Compound & Space group & System & Functional & Remark & Result \\
\hline
2H-moly disulfide & #194 & N_S–F_S complex, 2H polytype, at the measured lattice, charge 0, C3v symmetry, local vibrational mode: the 3rd highest of 3, mostly of atoms other than the defect's N and F, in a phonon gap & DFT-PBEsol & its lab check passed, but had no case like this & mode frequency (harmonic) 249 cm⁻¹ \\
amorphous In-Ga-Zn-O (In:Ga:Zn = 4:1:1) & - & In atom (bonded to 5 O; 3.34 Å from the defect) at interstitial H (charge -1; as a hydroxyl; nearest metals In at 2.5 Å, In at 2.7 Å, In at 2.8 Å, In at 3.2 Å and In at 3.3 Å) & HSE06 on r²SCAN geometries & such values missed their lab check, which had only other elements; a learned potential made the glass; metals trap two of the electrons, and in HSE06 such forms are almost never as stable as charge +1; includes a lasting rearrangement of the glass & ¹¹⁵In quadrupole coupling C_Q (eQV_zz/h) 393 MHz \\
ZnInGaO4 & R3m & V on In's site, ordered model, charge +1, 1 unpaired electron, no free-carrier scattering, 1e20 defects/cm³, averaged over directions & r²SCAN + T-matrix and Boltzmann transport & this method missed its lab check on dopants that give free carriers; the defect's scattering is probably a little low; leaves out scattering by the defect's spin or reorientation; the change in the bonds probably reaches beyond the atoms calculated; the real, disordered material conducts heat much less well & lattice thermal conductivity κL at 300 K for a boundary mean free path of 20 nm 5.09 W/m·K; lattice thermal conductivity κL at 300 K for a boundary mean free path of 100 nm 8.59 W/m·K; lattice thermal conductivity κL at 300 K for a boundary mean free path of 1000 nm 14.1 W/m·K \\
pristine (001) facet of monoclinic-phase ZrO2 & - & ordered monolayer of the phosphonic acid C8H19O3P (R-PO(OH)2 → RPO3H* + H*, R = octyl, H* on a surface anion), areal density 2.48 nm⁻², 2-molecule supercell & optB88-vdW on rev-vdW-DF2 geometries & this kind of calculation missed its lab check; such changes were mostly too negative; the surface may rebuild to a lower form; protons moved, so the layer isn't quite the equation's product; includes a rearrangement of the surface & work function change upon coating (vacuum level shift, no band bending) -1.74 eV \\
clean (100) facet of TiN & - & ordered monolayer of the phosphonic acid C18H39O3P (R-PO(OH)2 → RPO3H* + ½ H2, R = octadecyl), areal density 4.48 nm⁻², 2-molecule supercell & optB88-vdW on rev-vdW-DF2 geometries & this kind of calculation missed its lab check; such changes were mostly too negative; noisy by about 0.05 eV & ΔΦ 0.42 eV \\
F-43m phase of GaSb with S-for-Sb substitution at 6.25% of the Sb positions (doping level 1.1×10²¹ cm⁻³) & - & non-SOC calculation, ordered array of charge-neutral dopants, undoped r2SCAN+rVV10 cell parameters & TASK on r²SCAN geometries & the same calculation in HSE06 missed its lab check; the sampled k-points may miss some valleys & absorption-edge blueshift for the pristine host with as many added electrons and a uniform compensating background 0.744 eV; optical effective mass of the undoped host with the same number of electrons added in a jellium background 0.202 m0; bare plasma energy of the jellium-doped host at the same electron density 2.74 eV \\
titanium digermanide & #70 & cleavage on the (001) plane, C54 cell with b < a < c, bulk layer spacing d = 2.19 Å at the cleavage plane, two mixed Ti–Ge surfaces & RPBE on rescaled r²SCAN geometries & not checked against measurements & unrelaxed work of separation (both surfaces combined) 2.81 J/m^2; σ_max of the rigid traction–separation curve (estimated at the r²SCAN peak position) 23.5 GPa \\
bare monoclinic HfO2(-111) & - & etch step *HfBr + HBr(g) → *HfBr-Br + H (on 1 O), where Br is shared with Hf (HBr splitting its H-Br bond; once the site has reacted with 1 HBr), 1.31 nm² cell & RPBE//r²SCAN+rVV10 & not checked against measurements & adsorption energy of the reactant in the initial state, negative when bound -0.18 eV \\
ZnTe (F-43m) with Al on 3.12% of the Zn sites (5.6×10²⁰ cm⁻³) & - & periodic array of neutral dopants, at the undoped r2SCAN+rVV10 lattice & DFT (r2SCAN) & the same calculation in HSE06 missed its lab check & SOC-induced change in the optical effective mass (undoped host, rigid-band approximation, same electron concentration) 1 % \\
parallel-stacked bilayer MoSi2N4 (AbBcBbA BcCaCcB) & - & under 4 GPa of vertical compressive stress, atomic planes lettered upward, capitals mark anions & optB86b-vdW & not checked against measurements & valence-band maximum (VBM) vs. vacuum above the slab -5.173 eV; CB edge position vs. top vacuum level -3.755 eV \\
CuI* → Cu* + I* on Al-terminated θ-CuAl2(001) with 15.7 Al/nm² preadsorbed & - & surface cell area 1.46 nm² & harmonic transition-state theory on rev-vdW-DF2 & this method missed its lab check on clean surfaces' barriers; the surface itself rearranges & base-10 logarithm of the reactive sticking coefficient at 300 °C 0.0 \\
elemental silicon & - & Tc_Si, spin magnetic moments of 2 and 1 μB in charge states +1 and 0, respectively & hybrid DFT (HSE06) & such values missed their lab check & emission bandwidth at 0 K for electron capture by a center of charge +1 0.13 eV \\